Simulation summary

Al2 Li3 Pd3 in R3m, No. 160 by DFT (r2SCAN) → permittivity at 633 nm (ε1) -14, permittivity at 633 nm (ε2) 6.9
Y2NiZnC in P4/mmm by DFT (r2SCAN) → permittivity at 633 nm (ε1) 0.13, permittivity at 633 nm (ε2) 15
Bi1 Mg3 Pd4 in R-3m, No. 166 by DFT (r2SCAN) → permittivity at 633 nm (ε1) -8.2, permittivity at 633 nm (ε2) 11
LaTa4O12 in Im-3m by DFT (r2SCAN) → permittivity at 633 nm (ε1) 4.4, permittivity at 633 nm (ε2) 0.21